Si3N4/Al0.25Ga0.75N (polar faces), N atom (bonded to 1 Si at 1.88 Å, 1 Al at 1.89 Å and 2 Ga at 1.98 to 2.04 Å; 5.2 Å from the defect's centre; 0.7 Å into the Al0.25Ga0.75N from the interface at the N face (000-1) of Al0.25Ga0.75N) at an N vacancy (charge -1; 1.8 Å into the amorphous Si3N4 from the interface at the N face (000-1) of Al0.25Ga0.75N) in a stack by HSE06 ΔSCF (remark: atoms' shifts narrowly missed their lab check; one small model of the interface) -> EB(N 1s, with defect) − EB(N 1s, same atom without defect) 1.70 eV
beta-silicon nitride, native N interstitial (N_i), charge -1, on the N site with 3 Si at 1.73 to 1.74 Å, atom: N with 3 Si at 1.67 to 1.74 Å, 2.3 Å from the defect by PBEsol ΔSCF on r²SCAN geometries (remark: such values missed their lab check) -> nitrogen 1s core-electron binding energy minus its value at the same site in the defect-free lattice -1.00 eV, N 1s binding energy minus its site-averaged value in the defect-free lattice -1.29 eV
low-cristobalite SiO2 (101) facet terminated by single silanols at 4.9/nm², N atom (in C16H41HfN4; bonded to 2 C and Hf; N-C 1.45 to 1.46 Å, N-Hf 2.03 Å; one of 2 alike) of reacted Hf(NEt2)4 (turned into C16H41HfN4 (with H from the slab, on O)), θ = 0.61 nm⁻² by PBEsol ΔSCF on r²SCAN+rVV10 geometries (remark: not checked against measurements; other products may be lower) -> core-level N 1s binding-energy shift (relative to N bonded to 2 C and Hf in gaseous Hf(NEt2)4) -0.16 eV
monoclinic hafnium oxide (#14), N-Si pair (N_i–Si_Hf), charge +3, atom: N with 3 O at 1.37 to 1.44 Å, 1 Si at 1.87 Å and 1 Hf at 2.76 Å, part of the defect by PBEsol ΔSCF on r²SCAN geometries (remark: such values missed their lab check) -> N 1s core-level binding energy shift relative to substitutional N on the O site in charge state -1 10.18 eV
Si(100)-(2×1) with the dangling bond of every dimer atom saturated by one H, N atom (in C10H24MoN3; bonded to 2 C and Mo) of the adsorbed product of the step Si-H* + Mo(NtBu)2(NMe2)2 → Si-Mo(NtBu)2(NMe2)* + HNMe2, θ = 0.85 nm⁻² by PBEsol ΔSCF on r²SCAN+rVV10 geometries (remark: not checked against measurements; the product may have lower forms) -> core-level N 1s binding-energy shift (relative to N bonded to 2 C and Mo in gaseous Mo(NtBu)2(NMe2)2) 0.13 eV
H_fcc/Ru(0001) at θ_H = 1, N atom (in C3H2CoNO4; bonded to H, O and Co, and to Ru of the surface) of reacted Co(CO)3(NO) (turned into C3HCoNO4 (with H from the slab, on H and Ru)), θ = 0.99 nm⁻² by PBEsol ΔSCF on r²SCAN+rVV10 geometries (remark: not checked against measurements; other products may be lower) -> N 1s BE shift (adsorbate-free surface WF added, ref. N bound to O and Co in Co(CO)3(NO) gas) -4.05 eV
OH-terminated amorphous InGaZnO4 (6.9 OH nm⁻²), N atom (bonded to 2 C and Ti; accepting an H bond from O; one of 3 alike) of intact adsorbed Ti(NMe2)4, θ = 0.86 nm⁻² by r²SCAN ΔSCF on r²SCAN+rVV10 geometries (remark: not checked against measurements; one small patch, and a learned potential made the glass; the surface is metastable, as it has a lower form) -> N 1s binding energy minus that of N bonded to 2 C and Ti in gas-phase Ti(NMe2)4 -0.35 eV, initial-state part of the N 1s shift (relative to N bonded to 2 C and Ti in gaseous Ti(NMe2)4) 0.68 eV, final-state (screening) part of the N 1s shift (relative to N bonded to 2 C and Ti in gaseous Ti(NMe2)4) -1.03 eV
AlN (aluminum nitride), N-N pair (N_i–N_i), charge 0, atom: N with 4 Al at 1.79 to 1.97 Å, 2.4 Å from the defect by r²SCAN ΔSCF (remark: such values missed their lab check) -> N 1s core-level shift relative to the perfect crystal -0.56 eV, initial-state component of the nitrogen 1s XPS chemical shift, referenced to the defect-free host -0.57 eV, final-state term of the N 1s CLS (referenced to the defect-free bulk) 0.01 eV
GaN (gallium nitride), vacancy-P pair (V_N–P_N), charge +1, atom: N with 4 Ga at 1.91 to 1.99 Å, 3.2 Å from the defect by PBEsol ΔSCF on r²SCAN geometries (remark: such values missed their lab check) -> N 1s core-level shift relative to the perfect crystal 0.56 eV
sinoite (disilicon dinitride oxide), vacancy-O pair (V_Si–O_N), charge -3, atom: N with 2 Si at 1.61 to 1.62 Å, 1.9 Å from the defect by PBEsol ΔSCF on r²SCAN geometries (remark: such values missed their lab check) -> N 1s core-level shift relative to the perfect crystal -4.26 eV
clean RuAl(110), N atom (bonded to 2 C and Ta; one of 3 alike) of intact adsorbed Ta(NMe2)5, θ = 1.00 nm⁻² by RPBE ΔSCF on r²SCAN+rVV10 geometries (remark: not checked against measurements; at best metastable, as a reacted form is lower) -> core-level N 1s binding-energy shift (relative to N bonded to 2 C and Ta in gaseous Ta(NMe2)5, 1.45, 1.45 and 2.04 Å from its heavy neighbours, after adding the adsorbate-free surface's work function) -0.30 eV